DFT results

1. gaseous TiCl3(hmds)⁺, doublet, cation of: (bis(trimethylsilyl)amido)trichlorotitanium: ωB97X-D3(BJ) max. Hirshfeld spin on any one Cl atom 0.03, Hirshfeld spin population on the bis(trimethylsilyl)amido ligand 0.93